compound & symmetry & system & method & calculated lowest direct band-gap energy E$_{dir}$ [eV] \\
\hline
Sc$_2$ZnGeO$_6$ & R3 & +3.6% [11-20]/[1-100] shear strain & DD-PBE0 & 5.838 \\